DFT results

According to PBEsol+DMFT, the (110) surface of ScZrRuCo (P4mm) (9.0 Å film) has a highest long-lived on-site d-electron moment in the paramagnetic (PM) phase of 0.267 μB, a max. instantaneous d moment of 1.462 μB and a quasiparticle mass renormalisation of 1.207.

At the PBEsol+DMFT level, rhombohedral Co2 Ni4 Pd1 (No. 160) shows a highest long-lived on-site d-electron moment in the paramagnetic (PM) phase of 1.136 μB, a max. instantaneous d moment of 1.724 μB and a quasiparticle mass renormalisation of 2.584.

According to PBEsol+DMFT, monoclinic Al2 Co1 Pt2 Ti1 (No. 6) has a highest long-lived on-site d-electron moment in the paramagnetic (PM) phase of 0.297 μB, a max. instantaneous d moment of 1.601 μB and a quasiparticle mass renormalisation of 1.282.

According to PBEsol+DMFT, the trigonal Mn1 Rh3 Sc2(101̄0) surface (No. 164) (11.5 Å film) has a highest long-lived on-site d-electron moment in the paramagnetic (PM) phase of 3.953 μB and a max. instantaneous d moment of 4.054 μB.